Calculations on PbTiO3 (R-3c, No. 167) with LAK yield a median energy of the optical transitions of 5.869 eV.
With rev-vdW-DF2, we obtain for BiInS3 (Cmc2_1, No. 36) a median energy of the optical transitions of 3.871 eV.
With GGA-PBEsol, we obtain for Ba2La2O5 (P21/c) a median energy of the optical transitions of 7.849 eV.
Calculations on α-V2O5 (Pmmn, No. 59) with rev-vdW-DF2 yield a median energy of the optical transitions of 4.817 eV.
With HSE, we obtain for ScB3N4 (Amm2, No. 38) (Imm2 order) a median energy of the optical transitions of 8.660 eV.
Calculations on NaCaAs (F-43m, No. 216) (on the lattice of NaCaP) with r²SCAN yield a median energy of the optical transitions of 4.590 eV.
Calculations on Cs2GaH4F (P4/mmm) (on the lattice of Cs2AlH4F) with GGA-PBEsol yield a median energy of the optical transitions of 7.533 eV.
Calculations on cubic ZnO2 (+3% uniaxial strain along [110], other dimensions held) with GGA-PBEsol yield a median energy of the optical transitions of 8.869 eV, an energy relative to the unstrained cell of 6.046 meV/atom and a uniaxial stress, positive in tension of 6.909 GPa.